r2SCAN+rVV10 predicts that the band of the O-H stretch of weakly hydrogen-bonded OH bonded to Si (the lower in wavenumber of 2 such; one mode per cell) at the reacting site after the step Hf-O-H* + AlMe3 → Hf-O-AlMe2* + CH4 (earlier: HfCl4 binds at O-H and loses Cl as HCl, then H2O replaces the grafted group's Cl with OH, releasing HCl (three times)) on α-cristobalite SiO2(101) with 4.9 single silanols per nm² (1.6 nm² cell) (remark: such values missed their lab check in r2SCAN+rVV10; the product may have lower forms; rough for a hydrogen-bonded group) has an anharmonic wavenumber (Morse estimate) of 3498 cm-1.
r2SCAN+rVV10 predicts that the band of the antisymmetric N-H stretch of weakly hydrogen-bonded NH2 bonded to Si (the higher in wavenumber of 2 such; one mode per cell) at the reacting site after the step N-H* + HfI4 → N-HfI3* + HI on β-Si3N4(0001) functionalized with NH2 at 6.0/nm² and NH at 6.0/nm² (1.5 nm² surface cell) (remark: such values missed their lab check in r2SCAN+rVV10; the product may have lower forms; rough for a hydrogen-bonded group) has an anharmonic wavenumber (Morse estimate) of 3460 cm-1.